{"formula": "GaN4Sc2Y", "sg": "No. 47", "xc": "PBEsol", "V/N [Å3/atom]": 11.6}
{"formula": "Al2Cu", "sg": "No. 164", "case": "+4.5% biaxial strain in (11-20), no Poisson relaxation", "xc": "PBE", "lowest optical phonon frequency at Γ (imaginary shown as negative) [cm^-1]": 120.9}
{"formula": "AgAu4Pd", "sg": "P-6m2", "case": "at 3 GPa", "xc": "PBEsol", "V/N [Å3/atom]": 16.7}
{"formula": "Cd13Fe", "sg": "No. 12", "case": "-1.5% [010] uniaxial strain", "xc": "PBEsol", "remark": "doubtful", "magnetic moment [μ_B/atom]": 0.13}
{"formula": "Co3NPb", "sg": "No. 221", "xc": "WC", "magnetic moment [μ_B/atom]": 0.58}
{"formula": "GaVTe4", "sg": "P2/m", "case": "-1.5% uniaxial strain along [001], other dimensions held", "xc": "PBE+D3(BJ)", "magnetic moment [μ_B/atom]": 0.00}
{"formula": "ordered W0.5Mo0.5Si2", "sg": "No. 3", "xc": "AM05", "ΔHf [eV atom⁻¹]": -0.54}
{"formula": "AsB2Sb", "sg": "No. 115", "xc": "PBE+D4", "V/N [Å3/atom]": 15.7}
{"formula": "AlGa2InSb4", "sg": "No. 160", "case": "under biaxial strain of +1% in the (11-20) plane", "xc": "PET-OMAD-S (machine-learned potential)", "total energy per atom referenced to zero strain [meV/atom]": 1.813, "direction-averaged in-plane stress σip (positive for tension) [GPa]": 0.945}
{"formula": "ordered Mo0.75W0.25S2", "sg": "No. 25", "xc": "PBE+D3(BJ)", "hole effective mass (harmonic mean over directions) [mₑ]": 0.693}
{"formula": "CoNi2PtSi4", "sg": "No. 6", "case": "under biaxial strain of +2.4% in the (001) plane", "xc": "r2SCAN", "unit-cell parameter a [angstrom]": 5.304, "b [angstrom]": 3.449, "c lattice constant [angstrom]": 5.667, "density [g/cm3]": 7.749, "average nearest-neighbor distance ⟨dNN⟩ [angstrom]": 2.308, "d_min(Co–first shell) [angstrom]": 2.287}
{"formula": "NbO5Ta", "sg": "No. 10", "case": "under biaxial strain of -2.4% in the (001) plane", "xc": "PET-MAD-S 1.6 (machine-learned potential)", "total energy per atom referenced to zero strain [meV/atom]": 3.708, "direction-averaged in-plane stress σip (positive for tension) [GPa]": -1.423}